DFT results

crystal & symmetry & case & method & remark & result \\
\hline
the transition state of the gas-phase reaction Al(CH3CH(CH3)O)(CH3)2 + cyclo[OSiH2OSiH2OSiH2OSiH2] → Al(OSiH2OSiH2OSiH2OSiH2OCH(CH3)2)(CH3)2 & - & singlet path, step 2 of 2; second reactant: a molecular model of a siloxane ring of four Si; surface modeled: silica & ωB97X-D3(BJ) & - & aluminum–oxygen distance for the bond that the reaction cleaves 1.84 Å; MBO of the Al–O bond that breaks in the reaction 0.61; silicon–oxygen distance for the bond that the reaction cleaves 1.84 Å; MBO of the Si–O bond that breaks in the reaction 0.68; Al–O distance (bond formed in the reaction) 1.86 Å; Mayer bond order of the Al–O bond formed in the reaction 0.60 \\
gas-phase reaction In(vinyl)3 → In(vinyl)2 + vinyl & - & - & a collision-limit estimate on ωB97M-V//PBE0-D3(BJ) & not checked against measurements & log10 of an upper bound on the high-pressure rate constant in s⁻¹ at 200 °C -14.1; log10 of an upper bound on the high-pressure rate constant in s⁻¹ at 300 °C -8.2; log10 of an upper bound on the high-pressure rate constant in s⁻¹ at 400 °C -4.0 \\
an O vacancy in amorphous In-Ga-Zn oxide (In:Ga:Zn = 2:1:2) & - & 161-atom sample no. 4 & HSE06 (relaxed in HSE06) & a learned potential made the glass; not checked against measurements; the RPA puts such levels lower in energy; corrected for the glass's own relaxation & +2/0 transition level depth below the conduction band edge, from the global-minimum site of each charge state -0.21 eV \\
VSi$_{2}$ (vanadium disilicide) & P6$_{2}$22, hexagonal & diffusion of interstitial H & r²SCAN+rVV10 on rescaled r²SCAN geometries & not checked against measurements & classical energy barrier to three-dimensional migration (no ZPE) 0.52 eV; E$_{m}$ for 3D diffusion (incl. r2SCAN ZPE) 0.51 eV \\